First-principles data

low-cristobalite SiO<sub>2</sub>(101) (single-silanol coverage: 4.9 nm⁻²), band of the C-O stretch of CO bonded to Mo (the higher in wavenumber of 2 such; one mode per cell) at the reacting site after the step Mo(CO)6 → Mo(CO)5* + CO, slab model with a cell area of 1.6 nm² by rev-vdW-DF2 (remark: the product may have lower forms) => ⟨d⟩ of the stretching bonds 1.158 Å
Si(100)-(2×1), with one H on each dimer atom, band of the Si-C stretch of CH2 bonded to C and Si (mixed with the skeletal bend at Si bonded to C, two Cl and Si; one mode per cell) at the reacting site after the step Si-H* + Si(nPr)Cl3 → Si-Si(nPr)Cl2* + HCl, 1.2 nm² cell by r2SCAN+rVV10 (remark: the product may have lower forms) => ⟨d⟩ of the stretching bonds 1.861 Å, bond-parallel Cartesian force constant k<sub>∥</sub> between the two bonded atoms 14.1 eV/Å², proportion of the band due to the named motion 52 %